First-principles data

Task: estimate the SCAN result for W$_{Nb}$ in trigonal LiNbO$_3$ (1 in 8) (remark: doubtful).
Answer: net spin magnetisation per cell 0.333 μ_B and maximum site-projected spin moment 0.201 μ_B

Task: estimate the TPSS result for N$_{O}$ (site 3 of 6) in TaVO$_5$ (space group Pmm2) (5% N).
Answer: net spin magnetisation per cell 1 μ_B and maximum site-projected spin moment 0.511 μ_B

Q: What does PBE give for O$_{N}$ in a sheet of BN (1 in 16)?
A: The net spin magnetisation per cell is 1 μ_B and the maximum site-projected spin moment is 0.035 μ_B.

Task: estimate the HSE06 result for O substituting for N (next to 6 Al) in Al3GaN4 (space group Pm-3m) (1 in 16) (remark: doubtful).
Answer: net spin magnetisation per cell 0.000 μ_B and maximum site-projected spin moment 0.000 μ_B